First-principles data

Compound	Case	Theory	Result
the gas-phase oxidative addition Ru(PhEt) + HF → RuH(PhEt)F	PhEt: ethylbenzene	ωB97X-D3(BJ)	d(F–H) of the broken bond in the product 2.49 Å; MBO(F···H) for the cleaved bond in the product 0.00; Ru-F distance in the product (new bond) 1.93 Å; Mayer bond order between the newly bonded Ru and F atoms in the product 0.64; Ru-H distance in the product (new bond) 1.60 Å; Mayer bond order between the newly bonded Ru and H atoms in the product 0.93
transition state of the gas-phase oxidative addition Rh(C2H4)(acac) + HF → RhH(C2H4)(acac)F	singlet path; acac: acetylacetonate	ωB97X-D3(BJ)	interatomic distance R(F-H) of the cleaving bond 1.37 Å; Mayer bond order of the breaking F–H bond 0.32; distance between the Rh and F atoms of the bond being made 2.04 Å; Mayer bond order (MBO) of the Rh–F bond being formed 0.43; distance between the Rh and H atoms of the bond being made 1.54 Å; Mayer bond order (MBO) of the Rh–H bond being formed 0.66